Simulation summary

Calculations on Li2HgSnSeTe3 [Cm] (+0.8% uniaxial strain along [010]) with DFT (PBEsol) (remark: without LO-TO splitting) yield a highest phonon wavenumber at q = 0 (without LO–TO splitting) of 371 cm-1.